Calculated properties

| Formula | Case | Functional | Remark | Result |
|---|---|---|---|---|
| amorphous HfO2 with 6.7 F per nm² | Hf atom (bonded to 4 N, and to F of the surface) of intact adsorbed Hf(NMe2)4, coverage 0.84 per nm² | r2SCAN+rVV10 | one small patch, and a learned potential made the glass; the surface is metastable, as it has a lower form | shortest Hf-N bond distance 2.02 Å; length of the longest hafnium–nitrogen bond 2.18 Å; Hf–F bond length to the surface 2.24 Å; z coordinate relative to the highest non-hydrogen atom of the slab without adsorbate 0.1 Å |
| θ-TaN(0001), with a full layer of NH in the places of the next N | Hf atom (in C6H18HfN3; bonded to 3 N, and to 3 N of the surface) of the adsorbed product of the step N-H* + Hf(NMe2)4 → N-Hf(NMe2)3* + HNMe2, coverage 1.12 per nm² | r2SCAN+rVV10 | an idealized termination; the program warned about the relaxation's electronic state; the product may have lower forms | shortest Hf-N bond distance 2.10 Å; length of the longest hafnium–nitrogen bond 2.13 Å; shortest adsorbate–surface Hf–N distance 2.16 Å; max. Hf-N bond length (adsorbate-substrate) 2.46 Å; z coordinate relative to the highest non-hydrogen atom of the slab without adsorbate 1.7 Å |
| α-cristobalite SiO2(101) surface with 4.9 single silanol groups per nm² | Hf atom (in C7H17HfN2O2; bonded to 2 N and 2 O, and to 2 O of the surface) of the adsorbed product of the step O-Hf(NEtMe)3* + HCOOH → O-Hf(NEtMe)2(O2CH)* + HNEtMe (earlier: Hf(NEtMe)4 binds at O-H and loses NEtMe as HNEtMe), coverage 0.61 per nm² | r2SCAN+rVV10 | the product may have lower forms | shortest Hf-N bond distance 2.01 Å; length of the longest hafnium–nitrogen bond 2.09 Å; shortest Hf-O bond distance 2.23 Å; length of the longest hafnium–oxygen bond 2.33 Å; shortest adsorbate–surface Hf–O distance 1.96 Å; max. Hf-O bond length (adsorbate-substrate) 2.47 Å |